Computed values

| Formula | Symmetry | Functional | Remark | Result |
|---|---|---|---|---|
| monolayer SnS2 contacted by Ti(10-10) | - | r2SCAN+rVV10 | the sheet didn't stay whole | unrelaxed work of separation 10.3 J/m²; spacing 0.809 Å; work function of the contact 3.85 eV; change of vacuum level on adding the sheet 1.20 eV |
| Cu2InGaTe4 | I-4, No. 82 | r²SCAN | - | electronic permittivity by r2SCAN 11.73 |
| GaAs0.5Sb0.5/AlAs0.125Sb0.875 on InAs(001) | - | HSE06 + SOC | - | electron barrier from the first layer into the second 0.829 eV; hole barrier from the first layer into the second 0.369 eV; calculated first layer's gap 0.299 eV; calculated second layer's gap 1.50 eV |
| monolayer phosphorene on NbSe2 | - | r2SCAN+rVV10 with HSE06 band edges | this method failed a lab check: a barrier's change between two contacts, against spectra | electron barrier 1.32 eV; hole barrier 0.201 eV |
| film of tetragonal CdAs2(100) on rhombohedral Al2O3(0001) | - | r2SCAN+rVV10 | - | work of separation 0.910 J/m²; shortest distance across 2.32 Å; interface dipole 1.38 eV |
| film of cubic FeCo(110) on cubic Sc2O3(110) | - | r2SCAN+rVV10 | this method failed a lab check: work of separation | work of separation 1.44 J/m² |
| film of rhombohedral LiCoO2(10-14) on cubic CaTe(100) | - | r2SCAN+rVV10 | - | work of separation 0.647 J/m²; shortest distance across 2.36 Å; interface dipole -0.0773 eV |
| film of tetragonal ScPO4(110) on cubic Ge(100) | - | r2SCAN+rVV10 | - | work of separation 0.422 J/m²; shortest distance across 2.15 Å; interface dipole -0.0620 eV |
| P212121 BaGeO3(001) on P-4m2 InGaAs2(001) [zincblende (100)] | - | r2SCAN+rVV10 | - | work of separation 0.764 J/m²; shortest distance across 1.93 Å; interface dipole -1.99 eV |
| film of fcc Ag(110) on orthorhombic Sr2PdO3(001) | - | r2SCAN+rVV10 | - | shortest distance across 2.28 Å; interface dipole 1.88 eV |
| Hf4AgZn | P4/mmm | r²SCAN | - | energy of formation -0.2 eV per atom |
| I4/mmm Ba4As2O(001) on Fm-3m SrO(100) | - | r2SCAN+rVV10 with HSE06 band edges | - | valence offset (film less substrate) 2.28 eV; conduction offset (film less substrate) -1.36 eV |